Computed values

Q: What does PBEsol give for MnAg8 (I4/mmm) (remark: not the ground state)?
A: The S-wave velocity of the polycrystalline material is 1.801 km s⁻¹ and the θ$_D$ from the mean sound velocity is 237.6 K.

Task: estimate the CAM-B3LYP result for ordered ZnGePSb$_{0.5}$As$_{0.5}$ (P1).
Answer: S-wave velocity of the polycrystalline material 3.211 km s⁻¹ and θ$_D$ from the mean sound velocity 373.4 K